Simulation summary

compound; space group; functional; bulk modulus [GPa]
stannite CuZn2InS4; I-42m; PET-OMat-S (machine-learned potential); 67
BaLaO2I; I4mm; DFT (r2SCAN); 37
Ba2Al3GaSe8; Pm; PET-MAD-S 1.6 (machine-learned potential); 30
Cs3H2F; I4/mmm; PET-MAD-S 1.6 (machine-learned potential); 12
HgZn2S3; Pmm2; DFT (PBEsol); 72
RhPtPd4; C2/m; DFT (PBEsol); 229
ScRuIn; I4mm; PET-OMat-S (machine-learned potential); 112
PbBiSbO6; P312; DFT (PBEsol); 93
Fe5Co; P2/m; EAM (force field); 177
Mg2PdAu6; C2/m; EAM (force field); 115
AgSnSiAs3; P1; DFT (r2SCAN); 63
ZrCu2Ga; P63/mmc; DFT (PBEsol); 144